r²SCANh run on perovskite bismuth indate (space group No. 33) finished: energy of formation = -1.51 eV per atom